bare α-Al2O3 (0001) substrate, Al atom (bonded to 3 N, and to 3 O of the surface) of intact adsorbed Al(NMe2)3, adsorption density 0.73 nm⁻² | r2SCAN on r2SCAN+rVV10 geometries (remark: partly dissociated, with a bond stretched by over 18%) | ground-state QTAIM charge of Al: 2.45 e | QTAIM charge of Al in the presence of the core hole, including the hole's charge: 2.63 e | screening electrons gained by the adsorbate with the core hole (Bader count, which overstates charge transfer): 0.29
adsorbate-free Al (111) facet, surface Al atom (bonded to 6 Al, and to N of the adsorbate; 0.6 Å above the adsorbate-free surface's top heavy atom; one of 2 alike) beside intact adsorbed Sn(NMe2)4, adsorption density 0.91 nm⁻² | r2SCAN on r2SCAN+rVV10 geometries (remark: partly dissociated, with a bond stretched by over 18%; at best metastable, as a reacted form is lower) | ground-state QTAIM charge of Al: 0.84 e | QTAIM charge of Al in the presence of the core hole, including the hole's charge: -0.33 e
(0001) surface of AlN with three fluorine atoms for every four outermost aluminum atoms, surface Al atom (bonded to F and 3 N; 1.7 Å below the adsorbate-free surface's top heavy atom) beside intact adsorbed NH3, adsorption density 1.00 nm⁻² | r2SCAN on r2SCAN+rVV10 geometries (remark: the slab has an unscreened polarization field; a bond of the surface opens) | ground-state QTAIM charge of Al: 2.43 e | QTAIM charge of Al in the presence of the core hole, including the hole's charge: 2.77 e